Computed values

## dehydrated amorphous SiO2 with strained, exposed Si sites and 1.4 free OH/nm², surface O atom (bonded to H and Si; donating an H bond to O; 2.5 Å below the adsorbate-free surface's top heavy atom) beside reacted EtCOOH (split into C3H5O2 (on Si) and H (on O)), surface concentration Γ = 0.69 nm⁻²
r2SCAN ΔSCF on r2SCAN+rVV10 geometries results
remark: its lab check passed, but had no case like this; one small patch, and a learned potential made the glass; the surface is metastable, as it has a lower form; other products may be lower
O 1s core-level binding energy (CLBE, from the surface's pre-adsorption vacuum level, aligned to one measured peak): 537.84 eV
binding energy offset of the oxygen 1s photoemission peak from the substrate's own peak: -0.33 eV
initial-state contribution to the O 1s core-level shift relative to the substrate peak: -0.47 eV
O 1s final-state shift vs. the substrate line: 0.14 eV

## HfO2(-111) (monoclinic, hydroxylated, 2.3 terminal OH nm⁻² + 2.3 bridging OH nm⁻²), O atom (in C6H15O3Si; bonded to C and Si) of the adsorbed product of the step O-H* + Si(OEt)4 → O-Si(OEt)3* + EtOH, surface concentration Γ = 0.76 nm⁻²
HSE06 ΔSCF on r2SCAN+rVV10 geometries results
remark: its lab check passed, but had no case like this; the product may have lower forms
O 1s core-level binding energy (CLBE, from the surface's pre-adsorption vacuum level, aligned to one measured peak): 536.40 eV
binding energy offset of the oxygen 1s photoemission peak from the substrate's own peak: 1.20 eV

## hydroxylated α-Al2O3 (0001) facet with bridge-bonded OH at a surface concentration of 15.3/nm², surface O atom (bonded to H and Al, and to Mo of the adsorbate; donating an H bond to O; 0.5 Å above the adsorbate-free surface's top heavy atom) beside intact adsorbed MoF6, surface concentration Γ = 0.73 nm⁻²
r2SCAN ΔSCF on r2SCAN+rVV10 geometries results
remark: its lab check passed, but had no case like this; a bond of the surface opens; less sure, as electrons probably drifted into a level that the hole pulls down
O 1s core-level binding energy (CLBE, from the surface's pre-adsorption vacuum level, aligned to one measured peak): 536.35 eV
binding energy offset of the oxygen 1s photoemission peak from the substrate's own peak: 2.11 eV
O 1s final-state shift vs. the substrate line: -0.38 eV